Computed values

K2YO6I (Fm-3m), +1% biaxial strain in the (001) plane by rVV10 → V/N 15 A^3/atom
YPd (Cmcm), uniaxially strained by +2.4% along [010] by DFT-PBEsol → V/N 22 A^3/atom
TiRuIrSn (I-4m2) by LAK → V/N 16 A^3/atom
Sn2TaS3Te3 (P3m1) by rVV10 → incompressibility 35 GPa